When As1 Ca1 La1 [I4/mmm, #139] is calculated with r2SCAN+rVV10, the net moment is 0.00 μB per atom.
When As1 Mn2 Pd1 [P21/m, #11] is calculated with DFT (r2SCAN), the energy of formation is -0.44 eV per atom.
When sodium bismuth titanate [P4mm, #99] is calculated with hybrid DFT (HSE06), the computed band gap is 3.78 eV. As measured, Na0.5Bi0.5TiO3 (alloy, R3c) has an optical gap of 3.03 eV (ceramic, UV-visible).
When Na2AgAlP2 [Ibam] is calculated with hybrid DFT (HSE06), the computed least direct gap is 1.77 eV, the density is 3.41 g/cm³ and the energy above competing phases is -20 meV/atom.